Computed values

Crystal & Symmetry & System & Theory & Remark & Result & measured \\
\hline
ZnTe & F-43m & - & GGA-PBE & - & Poisson's ratio (Voigt–Reuss–Hill average) 0.284; longitudinal sound velocity vl (polycrystalline) 3.703 km/s; polycrystalline transverse sound velocity 2.035 km/s; Debye temperature derived from elastic moduli 218.7 K & Poisson's ratio = 0.3, longitudinal speed of sound = 3.8 km/s (298 K), Debye temperature = 226 K (sphalerite, 0 K) \\
MoOSe & P2_13 & - & GGA-PBE & - & cell volume per atom 15.0 Å³/atom & - \\
IGZO & R3m & - & r²SCAN & - & direction-averaged hole mass mh (harmonic mean) 1.199 m₀ & - \\
ZnCr2O4 & I41/amd & +2.25% biaxial strain in the (001) plane & GGA-PBEsol & - & direction-averaged hole mass mh (harmonic mean) 2.431 m₀; largest single-site spin moment (m_max) 2.700 Bohr magnetons; E(ε) − E(0) 7.771 meV atom⁻¹; mean in-plane stress σ∥ (positive = tensile) 5.619 GPa & - \\
Ta4WTi2C7 & Cm & -1.6% isotropic strain within the (001) plane & LAK & doubtful: the average over energy may be far from the value at the Fermi level itself, and can even change the other way & electronic DOS in a window of about ±0.4 eV centered on the Fermi energy 0.288 states/eV per atom & - \\
rock salt zirconium nitride & - & - & GGA-PBE & - & density 7.178 g/cm^3; mean nearest-neighbor separation 2.300 Å; lattice parameter along the a axis 4.601 Å; min. NN distance for Zr 2.300 Å & density = 7 g/cm³ (ceramic, true specific gravity), a = 4.567 Å (NaCl type) \\
Ba3HfTi2O9 & Amm2 & +2.4% [001] uniaxial strain, lateral dimensions fixed & r²SCAN & doubtful & direction-averaged hole mass mh (harmonic mean) 1.334 m₀ & - \\
ZnHgSSe & P3m1 & at 1.5 GPa & PET-OMAD-S (machine-learned potential) & - & cell volume per atom 23.2 Å³/atom & - \\
perovskite sodium magnesium fluoride & Pnma & - & HSE03 & - & calculated minimum direct band gap 8.966 eV & - \\
Sr2Cd4TlIn & R-3m & - & GGA-PBEsol & - & density 7.607 g/cm^3; mean nearest-neighbor separation 3.202 Å; lattice parameter along the a axis 5.258 Å; mean first-shell distance ⟨R⟩ for the Cd site 3.354 Å & - \\
ordered Sn0.5Si0.5O2 & P2_12_12 & - & MACE-MPA-0 (machine-learned potential) & - & Voigt–Reuss–Hill shear modulus 118.2 GPa; Hill-averaged Young's modulus 302.6 GPa; Poisson's ratio (Voigt–Reuss–Hill average) 0.280; longitudinal sound velocity vl (polycrystalline) 8.136 km/s; polycrystalline transverse sound velocity 4.498 km/s; Debye temperature derived from elastic moduli 692.9 K & - \\
Mn2OS & P-4m2 & - & GGA-PBEsol & - & ΔEf -1.01 eV atom⁻¹ & - \\
ordered Sn0.5Ge0.5 & P6_3mc & external pressure of 1 GPa & r²SCAN & - & total DOS at the Fermi energy 0.008 states/eV per atom & - \\
TiTaRuCo & Pmmm & on the lattice of TiTaRuAl & r²SCAN & - & electronic DOS in a window of about ±0.2 eV centered on the Fermi energy 0.767 states/eV per atom; mean carrier speed at the Fermi energy 3.882 10⁵ m/s; spin polarization around the Fermi energy 4.33 %; largest single-site spin moment (m_max) 1.834 Bohr magnetons & - \\
Hf2Zr4CB5 & P3m1 & - & GGA-PBEsol & - & electronic DOS in a window of about ±0.4 eV centered on the Fermi energy 0.510 states/eV per atom & - \\
Li4CaCdGe2 & R-3m & -1% biaxial strain in the (0001) plane & GGA-PBEsol & - & electronic DOS in a window of about ±0.2 eV centered on the Fermi energy 0.243 states/eV per atom & - \\